Computed values

Crystal	Case	Theory	Remark	Vertical CTL from q = 0 to q = -1 with respect to the In₀.₅Ga₀.₅As VBM [eV]	E_rel (q: 0 → -1, after the vertical transition) [eV]	ΔQ (0/-1) [amu^½ Å]
Ga vacancy near the Al₂O₃/In₀.₅Ga₀.₅As(110) interface	interface 2 (lower In₀.₅Ga₀.₅As (110) vs Al₂O₃), 9.1 Å into In₀.₅Ga₀.₅As, site with 4 As bonds	HSE06	one site in one model; one charge is only metastable; the defect moves or rebonds away from this site; this method missed its lab check; includes rebonding	1.08	0.50	24.5